Crystal & Symmetry & Case & Method & Remark & Result \\
\hline
Fr$_2$GeP$_2$ & Ibam & neutral $\mathrm{V_{P}}$ center, 30-atom cell, from the pure elements & GAM & doubtful: it includes the strain energy of another functional's geometry & defect formation energy 1.56 eV \\
Pb$_2$CdSnSe$_4$ (lead cadmium tin selenide) & R$\bar{3}$m & - & DD-r2SCANH & - & calculated largest spacing between adjacent energy levels near the Fermi level 0.673 eV; calculated energy gap between occupied and unoccupied states 0.673 eV \\
AuSnBi$_2$ intermetallic & Pmmn & - & optB88-vdW & - & DOS within ~0.2 eV of E$_F$ 0.466 states/eV per atom \\
In$_4$PAs$_3$ & Pm & neutral $\mathrm{P_{As}}$ center (site 3 of 3), 32-atom cell, from the pure elements & N12 & doubtful: it includes the strain energy of another functional's geometry & defect formation energy 0.02 eV \\
Sc$_3$Au$_2$AlZn$_3$ intermetallic & Cm & - & r²SCAN & - & ΔE$_f$ -0.63 eV per atom \\
Al5PSb4 & Cm & S substituting for P, 1 in 5 & HSE & doubtful: it includes the strain energy of another functional's geometry & ΔE$_{sub}$ 0.54 eV \\
Sr$_4$CaBi$_2$O$_2$ (strontium calcium bismuth oxide) & P4/mmm & - & SCAN & - & ΔE$_f$ -1.94 eV per atom \\
SrMn2C2 & I4/mmm & (100) surface, 5.3 Å film & r²SCAN & doubtful & magnetic moment per atom 0.65 Bohr magnetons per atom \\
L12 Pd3Sn & Pm-3m & Ga substituting for Sn, 1 in 8 & r²SCAN & - & cell length a 3.988 Å; average of the 12 shortest interatomic distances from the doping site 2.787 Å; ΔV$_{atom}$/V$_{atom}$ -1.079 % \\
HfNbCS & P$\bar{6}$m2 & (11$\bar{2}$0) face, 8.3 Å film & GGA-PBEsol & - & γ$_{surf}$ 2.41 J/m2 \\
NaPSe$_3$ & C2/m & (110) face, 12.0 Å film & revTPSS & doubtful: it includes the strain energy of another functional's geometry & γ$_{surf}$ 0.09 J/m2 \\
Hf$_3$SSe$_2$Te$_3$ & R3 & isolated sheet, 1 layer & DFT-LDA & - & DOS within ~0.2 eV of E$_F$ 0.245 states/eV per atom \\